First-principles data

Task: estimate the r2SCAN+rVV10 result for a wurtzite-phase Al₀.₈₆Sc₀.₁₄N (0001) layer between two grounded N-terminated TaN (111) contacts (single-domain ordered alloy film of 8 cation planes, less abundant cation in zigzag chains, atomically sharp contacts to rock-salt TaN strained to the film, first plane at the interface P points away from) (remark: not checked against measurements; an electrode reconstructed).
Answer: LDOS at EF (cation plane 7) 0.00038 per eV per cation and LDOS at EF (cation plane 8) 0.0023 per eV per cation

Q: What does r2SCAN give for Al substituting for Hf at the (101) twin boundary in monoclinic HfO2 (substituting for Hf 3.4 Å from the boundary plane, charge -1, one solute atom per 0.82 nm²) (remark: not checked against measurements; no finite-size charge correction)?
A: The E_seg relative to a substitutional site in bulk HfO₂ (negative if bound) is -0.35 eV.